Calculated properties

Formula  Symmetry  Case  Theory  Remark  B 1s binding energy minus that of boron substituting for gallium in charge state 0 [eV]  Initial-state contribution to the B 1s core-level shift relative to substitutional B on the Ga site in charge state 0 [eV]  Core-hole screening contribution to the B 1s binding-energy shift with respect to substitutional B_Ga with charge 0 [eV]
wurtzite GaN  P63mc  B on Ga's site next to Mg on Ga's site, charge -1, atom: B with 4 N at 1.59 to 1.70 Å, part of the defect  r2SCAN ΔSCF  such values missed their lab check, which had only other elements  -0.50  -0.52  0.02